Formula	Symmetry	System	Method	Result
rhombohedral molybdenum diboride	-	at 10 GPa	WC	density of states within about 0.2 eV of the Fermi level 0.304 states/eV per atom
NbV2Mo	F-43m, #216	-	DFT-LDA	density of states within about 0.2 eV of the Fermi level 1.261 states/eV per atom; mean Fermi velocity 4.451 10⁵ m/s
Ta4Al2CN	P-3m1	-	TPSS	density of states within about 0.2 eV of the Fermi level 0.268 states/eV per atom
TiZrTa2Si2	I4mm	-	DFT (PBEsol)	density of states within about 0.2 eV of the Fermi level 0.499 states/eV per atom
Zr2Zn2GaSn	P-6m2, #187	in the Zr2Zn2GaAl lattice	DFT (PBEsol)	density of states within about 0.2 eV of the Fermi level 0.281 states/eV per atom; Drude plasma energy (mean over directions) 4.014 eV; Drude plasma energy (in the basal plane) 2.282 eV; Drude plasma energy (along c) 6.158 eV; resistivity times mean free path, ρλ (mean over directions) 19.05 10⁻¹⁶ Ω m²; resistivity times mean free path, ρλ (in the basal plane) 49.95 10⁻¹⁶ Ω m²
NiCuAl2	R3m	-	DFT (PBEsol)	density of states within about 0.2 eV of the Fermi level 0.450 states/eV per atom; mean Fermi velocity 5.042 10⁵ m/s; shear modulus (Hill average) 53.67 GPa; Young's modulus (Hill average) 141.0 GPa; elastic constant C11 180.7 GPa; elastic constant C12 97.72 GPa
Hf2Sn	Cmmm, #65	-	SG4	density of states within about 0.2 eV of the Fermi level 0.655 states/eV per atom
Ba2Au2Sn	Immm, #71	-3% isotropic strain within the (100) plane	DFT (PBEsol)	density of states within about 0.2 eV of the Fermi level 0.367 states/eV per atom; energy relative to the unstrained cell 10.62 meV/atom; mean in-plane stress, positive in tension -2.062 GPa
Ba2SrCa	P4mm, #99	-	optB88-vdW	density of states within about 0.2 eV of the Fermi level 1.143 states/eV per atom; mean Fermi velocity 2.129 10⁵ m/s; elastic constant C11 11.45 GPa; elastic constant C12 12.78 GPa; elastic constant C13 7.92 GPa; elastic constant C33 13.15 GPa
MgLu3O	Pmmm	-	DFT-LDA	density of states within about 0.2 eV of the Fermi level 0.779 states/eV per atom
LaIrSiO	P4/nmm	-	DFT (PBEsol)	density of states within about 0.2 eV of the Fermi level 0.189 states/eV per atom; shear modulus (Hill average) 76.32 GPa; Young's modulus (Hill average) 198.9 GPa; elastic constant C11 242.1 GPa; elastic constant C12 121.5 GPa; elastic constant C13 112.8 GPa
TiGaB	P-6m2, #187	biaxially strained by +1% in the (0001) plane, cell otherwise fixed	DFT-LDA	density of states within about 0.2 eV of the Fermi level 0.171 states/eV per atom; mean Fermi velocity 3.142 10⁵ m/s; energy relative to the unstrained cell 3.770 meV/atom; mean in-plane stress, positive in tension 4.977 GPa
La2AuGe	Fm-3m, #225	in the La2ZnGe lattice	HISS+SOC	density of states within about 0.2 eV of the Fermi level 0.980 states/eV per atom; mean Fermi velocity 2.653 10⁵ m/s
NbRu7	Cmm2, #35	-	DFT (PBEsol)	density of states within about 0.2 eV of the Fermi level 0.874 states/eV per atom; shear modulus (Hill average) 180.9 GPa; Young's modulus (Hill average) 456.5 GPa; Poisson's ratio (Hill average) 0.262; longitudinal speed of sound in a polycrystal 6.821 km/s; transverse speed of sound in a polycrystal 3.875 km/s
WC-type hafnium monosulfide	P-6m2, #187	-2.4% isotropic strain within the (11-20) plane	r2SCAN meta-GGA	density of states within about 0.2 eV of the Fermi level 0.056 states/eV per atom; energy relative to the unstrained cell 18.84 meV/atom; mean in-plane stress, positive in tension -7.648 GPa
HfTiSe2Te2	P3m1	-1% biaxial strain in the (0001) plane	r2SCAN-L	density of states within about 0.2 eV of the Fermi level 0.300 states/eV per atom
MoW3	P2/m	on the lattice of TiW3	HSE03+SOC	density of states within about 0.2 eV of the Fermi level 0.359 states/eV per atom; mean Fermi velocity 7.921 10⁵ m/s
NbAl	P6_3/mmc, #194	-	WC	density of states within about 0.2 eV of the Fermi level 0.665 states/eV per atom; mean Fermi velocity 4.779 10⁵ m/s
NbWVC3	Amm2, #38	-	DFT (PBEsol)	density of states within about 0.2 eV of the Fermi level 0.714 states/eV per atom; shear modulus (Hill average) 162.5 GPa; Young's modulus (Hill average) 417.6 GPa; Drude plasma energy (mean over directions) 4.208 eV; resistivity times mean free path, ρλ (mean over directions) 9.034 10⁻¹⁶ Ω m²; Poisson's ratio (Hill average) 0.284
β-AuSe	C2/m	+0.5% uniaxial strain along [001]	rVV10	density of states within about 0.2 eV of the Fermi level 0.130 states/eV per atom; energy relative to the unstrained cell 0.065 meV/atom; uniaxial stress, positive in tension 0.134 GPa
FeNi2Te4	C2/m, #12	+1% isotropic strain within the (001) plane	r2SCAN+rVV10	density of states within about 0.2 eV of the Fermi level 0.709 states/eV per atom; energy relative to the unstrained cell 2.070 meV/atom; mean in-plane stress, positive in tension 1.695 GPa
V2Mo3	R-3m, #166	-	LDA+SOC	density of states within about 0.2 eV of the Fermi level 0.626 states/eV per atom
Sc3NiGa2Al3	P-62m	-	N12	density of states within about 0.2 eV of the Fermi level 0.311 states/eV per atom
Sn2TaSe4Te2	C2/m	-	MS-B86bl	density of states within about 0.2 eV of the Fermi level 0.478 states/eV per atom